First-principles data

ScPdNdTe₃ (P2₁/m) by r2SCAN+rVV10 → size of the Sc NMR quadrupolar coupling CQ 3.41 MHz, highest nuclear quadrupole resonance frequency of scandium 0.663 MHz
Ga₃Ti₇Hf₃Sb₃ (P6̄2m) by r2SCAN → size of the Ga NMR quadrupolar coupling CQ 20.9 MHz, highest nuclear quadrupole resonance frequency of gallium 11.5 MHz, electric field gradient (EFG) Vzz at antimony nuclei 13.1 ×10²¹ V/m², asymmetry parameter η of the Sb EFG tensor 0.51, size of the Sb NMR quadrupolar coupling CQ 172 MHz, highest nuclear quadrupole resonance frequency of antimony 49.2 MHz
RbCsGeTe₃ (C2/m) by r2SCAN+rVV10 → size of the Rb NMR quadrupolar coupling CQ 6.29 MHz, highest nuclear quadrupole resonance frequency of rubidium 3.15 MHz, electric field gradient (EFG) Vzz at germanium nuclei -6.80 ×10²¹ V/m², asymmetry parameter η of the Ge EFG tensor 0.74, size of the Ge NMR quadrupolar coupling CQ 32.2 MHz, highest nuclear quadrupole resonance frequency of germanium 5.13 MHz
Lu2Cr2C3 (C2/m) by r2SCAN → size of the Cr NMR quadrupolar coupling CQ 7.00 MHz, highest nuclear quadrupole resonance frequency of chromium 3.92 MHz
NbCrO₄ (C2/m) by r2SCAN+U → size of the Nb NMR quadrupolar coupling CQ 11.3 MHz, highest nuclear quadrupole resonance frequency of niobium 1.72 MHz
AlZnCu₆Sr₂ (C2/m) by r2SCAN → size of the Zn NMR quadrupolar coupling CQ 21.2 MHz, highest nuclear quadrupole resonance frequency of zinc 6.35 MHz, electric field gradient (EFG) Vzz at aluminum nuclei -2.32 ×10²¹ V/m², asymmetry parameter η of the Al EFG tensor 0.42, size of the Al NMR quadrupolar coupling CQ 8.22 MHz, highest nuclear quadrupole resonance frequency of aluminum 2.39 MHz
MnTi₂Ge₂ (P4/mbm) by r2SCAN → size of the Mn NMR quadrupolar coupling CQ 2.57 MHz, highest nuclear quadrupole resonance frequency of manganese 0.772 MHz, electric field gradient (EFG) Vzz at germanium nuclei 6.67 ×10²¹ V/m², asymmetry parameter η of the Ge EFG tensor 0.73, size of the Ge NMR quadrupolar coupling CQ 31.6 MHz, highest nuclear quadrupole resonance frequency of germanium 5.04 MHz
MnSr₂SbO₆ (I4/m) by r2SCAN+U → size of the Mn NMR quadrupolar coupling CQ 16.6 MHz, highest nuclear quadrupole resonance frequency of manganese 4.97 MHz, electric field gradient (EFG) Vzz at antimony nuclei -10.1 ×10²¹ V/m², asymmetry parameter η of the Sb EFG tensor 0.00, size of the Sb NMR quadrupolar coupling CQ 132 MHz, highest nuclear quadrupole resonance frequency of antimony 39.6 MHz
Sc₂BiK₃Se₆ (C2/m) by r2SCAN+rVV10 → size of the Sc NMR quadrupolar coupling CQ 1.82 MHz, highest nuclear quadrupole resonance frequency of scandium 0.389 MHz
GaGeAt (Cmcm) by r2SCAN+rVV10 → size of the Ge NMR quadrupolar coupling CQ 15.6 MHz, highest nuclear quadrupole resonance frequency of germanium 2.56 MHz, electric field gradient (EFG) Vzz at astatine nuclei -105 ×10²¹ V/m², asymmetry parameter η of the At EFG tensor 0.13
beta-CuI (P3̄m1) by r2SCAN+rVV10 → size of the I NMR quadrupolar coupling CQ 321 MHz, highest nuclear quadrupole resonance frequency of iodine 96.2 MHz
RuZr₅Sb₂ (I4/mcm) by r2SCAN → size of the Sb NMR quadrupolar coupling CQ 194 MHz, highest nuclear quadrupole resonance frequency of antimony 52.8 MHz
Mg2NiWO6 (P21/c) by r2SCAN+U → size of the Ni NMR quadrupolar coupling CQ 16.5 MHz, highest nuclear quadrupole resonance frequency of nickel 8.84 MHz, electric field gradient (EFG) Vzz at tungsten nuclei 9.76 ×10²¹ V/m², asymmetry parameter η of the W EFG tensor 0.82
BaLi₂Si (Pmmn) by r2SCAN → size of the Ba NMR quadrupolar coupling CQ 19.6 MHz, highest nuclear quadrupole resonance frequency of barium 10.2 MHz, electric field gradient (EFG) Vzz at silicon nuclei 1.72 ×10²¹ V/m², asymmetry parameter η of the Si EFG tensor 0.06
Pd₆La₂As (R3̄m) by r2SCAN → size of the As NMR quadrupolar coupling CQ 12.0 MHz, highest nuclear quadrupole resonance frequency of arsenic 6.01 MHz
YbGa2H2 (P-3m1) by r2SCAN → size of the H NMR quadrupolar coupling CQ 0.030 MHz, highest nuclear quadrupole resonance frequency of hydrogen 0.023 MHz
Ga₂Rh₂SrB (P4/mmm) by r2SCAN → size of the B NMR quadrupolar coupling CQ 1.84 MHz, highest nuclear quadrupole resonance frequency of boron 0.921 MHz
Ga₂Ge₂O₇ (P2₁/c) by r2SCAN → size of the Ge NMR quadrupolar coupling CQ 32.7 MHz, highest nuclear quadrupole resonance frequency of germanium 5.27 MHz
In₃Rh₂NiMg₃ (P6̄2m) by r2SCAN → size of the Ni NMR quadrupolar coupling CQ 4.92 MHz, highest nuclear quadrupole resonance frequency of nickel 2.46 MHz, electric field gradient (EFG) Vzz at indium nuclei 10.1 ×10²¹ V/m², asymmetry parameter η of the In EFG tensor 0.59, size of the In NMR quadrupolar coupling CQ 188 MHz, highest nuclear quadrupole resonance frequency of indium 30.5 MHz
InNiLa₃S₇ (P6₃) by r2SCAN → size of the Ni NMR quadrupolar coupling CQ 4.36 MHz, highest nuclear quadrupole resonance frequency of nickel 2.18 MHz, electric field gradient (EFG) Vzz at indium nuclei -2.33 ×10²¹ V/m², asymmetry parameter η of the In EFG tensor 0.00, size of the In NMR quadrupolar coupling CQ 43.5 MHz, highest nuclear quadrupole resonance frequency of indium 7.25 MHz
Sr2CeBiO6 (P21/c) by r2SCAN → size of the Bi NMR quadrupolar coupling CQ 44.0 MHz, highest nuclear quadrupole resonance frequency of bismuth 6.93 MHz
Ag₃RbCs₂P₂ (R3̄m) by r2SCAN+rVV10 → size of the Rb NMR quadrupolar coupling CQ 10.2 MHz, highest nuclear quadrupole resonance frequency of rubidium 5.09 MHz, electric field gradient (EFG) Vzz at silver nuclei -22.8 ×10²¹ V/m², asymmetry parameter η of the Ag EFG tensor 0.15, electric field gradient (EFG) Vzz at phosphorus nuclei 0.57 ×10²¹ V/m², asymmetry parameter η of the P EFG tensor 0.00
Ti₂Sc₂CSb₂ (I4/mmm) by r2SCAN → size of the Sb NMR quadrupolar coupling CQ 8.54 MHz, highest nuclear quadrupole resonance frequency of antimony 2.40 MHz
Sc₂GeTe (P6₃/mmc) by r2SCAN → size of the Ge NMR quadrupolar coupling CQ 6.08 MHz, highest nuclear quadrupole resonance frequency of germanium 1.01 MHz, electric field gradient (EFG) Vzz at tellurium nuclei 0.98 ×10²¹ V/m², asymmetry parameter η of the Te EFG tensor 0.00
Ca5Cu2Ga (I4/mcm) by r2SCAN → size of the Ga NMR quadrupolar coupling CQ 4.44 MHz, highest nuclear quadrupole resonance frequency of gallium 2.22 MHz
Pd₃NiCa₂ (R3̄m) by r2SCAN → size of the Ni NMR quadrupolar coupling CQ 4.10 MHz, highest nuclear quadrupole resonance frequency of nickel 2.05 MHz, electric field gradient (EFG) Vzz at palladium nuclei -11.5 ×10²¹ V/m², asymmetry parameter η of the Pd EFG tensor 0.46, size of the Pd NMR quadrupolar coupling CQ 184 MHz, highest nuclear quadrupole resonance frequency of palladium 53.0 MHz
CdSrBaAs₂ (Cmc2₁) by r2SCAN+rVV10 → size of the Sr NMR quadrupolar coupling CQ 21.8 MHz, highest nuclear quadrupole resonance frequency of strontium 3.62 MHz, electric field gradient (EFG) Vzz at cadmium nuclei 4.82 ×10²¹ V/m², asymmetry parameter η of the Cd EFG tensor 0.99
TiNbFe2 (P4/mmm) by r2SCAN → size of the Nb NMR quadrupolar coupling CQ 3.17 MHz, highest nuclear quadrupole resonance frequency of niobium 0.529 MHz, electric field gradient (EFG) Vzz at iron nuclei 0.09 ×10²¹ V/m², asymmetry parameter η of the Fe EFG tensor 0.00
TaMn2Pd9 (P4/mmm) by r2SCAN → size of the Mn NMR quadrupolar coupling CQ 4.50 MHz, highest nuclear quadrupole resonance frequency of manganese 1.35 MHz
Zr3RhPdAuZn3 (P-6) by r2SCAN → size of the Zn NMR quadrupolar coupling CQ 7.53 MHz, highest nuclear quadrupole resonance frequency of zinc 1.99 MHz
Ti₂Sc₂GeSi (P4mm) by r2SCAN → size of the Ge NMR quadrupolar coupling CQ 0.658 MHz, highest nuclear quadrupole resonance frequency of germanium 0.110 MHz, electric field gradient (EFG) Vzz at silicon nuclei -0.33 ×10²¹ V/m², asymmetry parameter η of the Si EFG tensor 0.00
Al₃Zn₃CuPd₂ (P6̄2m) by r2SCAN → size of the Cu NMR quadrupolar coupling CQ 12.2 MHz, highest nuclear quadrupole resonance frequency of copper 6.11 MHz, electric field gradient (EFG) Vzz at zinc nuclei 2.85 ×10²¹ V/m², asymmetry parameter η of the Zn EFG tensor 0.52, size of the Zn NMR quadrupolar coupling CQ 8.40 MHz, highest nuclear quadrupole resonance frequency of zinc 2.40 MHz